Crystal & Space group & Case & Method & Remark & Result \\
\hline
WPd2 & I4/mmm & - & r2SCAN & - & ρ_calc 14.57 g/cm3; mean NN distance 2.712 Å; a-axis lattice constant 3.300 Å; unit-cell parameter c 8.300 Å; average nearest-neighbor distance at the 10-coordinate W site 2.724 Å \\
AlB3P2Sb2 & Cmm2 & at a pressure of 3 GPa & MS1 & - & atomic volume 16.6 A^3/atom \\
RbMgTlF4 & I4mm & (001)-plane biaxial strain: +2.4% & r2SCAN & - & a-axis lattice constant 4.127 Å; unit-cell parameter c 13.78 Å; ρ_calc 5.519 g/cm3; mean NN distance 2.240 Å; d_min(Tl–first shell) 2.854 Å; ε⊥ (normal to the (001) plane) -1.878 % \\
Ba2In2O5 & Ima2 & uniaxial strain ε = -1.2% along [100] & PBEsol & doubtful & total (electronic + ionic) dielectric constant 15.2 \\
Cu4MnSe4 & I-42m & - & PET-OMat-S (machine-learned potential) & - & formation enthalpy -0.23 eV atom⁻¹ \\
YCuTl5 & P4/mmm & - & HSEsol & - & bulk modulus B 56 GPa \\
Rb2Ca2SbBi & P4mm & - & SCAN & - & CBM effective mass 0.21 m0 \\
CdHg5S4Te2 & P3m1 & - & Stillinger-Weber (force field) & - & isotropic shear modulus μ (Hill approximation) 19.31 GPa; aggregate Young's modulus Y (VRH) 51.86 GPa; elastic stiffness coefficient c11 77.84 GPa; elastic stiffness coefficient c12 41.54 GPa; elastic stiffness coefficient c13 41.19 GPa; elastic stiffness coefficient c33 92.68 GPa \\
In4Al2PSb5 & P3m1 & - & WC & doubtful: it includes the strain energy of another functional's geometry & formation enthalpy -0.09 eV atom⁻¹ \\
LiScNiSi & F-43m & (001)-plane biaxial strain: -1.2% & HSE06 & - & atomic volume 12.9 A^3/atom \\
RhCu & P4/nmm & - & PBEsol & - & formation enthalpy 0.05 eV atom⁻¹ \\
SrAgGe3 & Fmm2 & - & PBEsol & - & atomic volume 21.4 A^3/atom \\